Calculated properties

According to LAK on r2SCAN geometries, an O atom (bonded to 1 In and 2 Ga; 1.59 Å from the defect) at interstitial H (charge -1; as a hydroxyl; nearest metals Ga at 2.5 Å, Ga at 2.5 Å, Ga at 2.5 Å, Ga at 2.6 Å and In at 2.8 Å) in amorphous In-Ga mixed oxide with a molar In-to-Ga ratio of 1:2 (remark: such values missed their lab check; a learned potential made the glass; metals trap two of the electrons, and in HSE06 such forms are almost never as stable as charge +1; includes a lasting rearrangement of the glass) has a quadrupole coupling C_Q of ¹⁷O of -4.12 MHz.
According to rev-vdW-DF2, a layer of adsorbed NH2 on aluminum-terminated NiAl (100) (1.0 nm² cell) (remark: not checked against measurements; the surface itself rearranges; at best metastable in rev-vdW-DF2) has a mean formation energy per adsorbate (13.1 per nm², against NH3(g) and H2(g)) of -0.88 eV.